According to PET-OMat-S (machine-learned potential), CuInSTe in R3m has a K0 of 49 GPa.
According to PET-MAD-S 1.6 (machine-learned potential), TaIr2 in P6422, hexagonal has a ΔEf of -0.48 eV/atom.
At the r2SCAN+rVV10 level, HfSn2SSe5 in P3m1, trigonal shows a hole conductivity effective mass (directional harmonic mean) of 0.541 mₑ.
At the WC level, LiNbCoAl in F-43m, cubic shows a hole conductivity effective mass (directional harmonic mean) of 0.350 mₑ.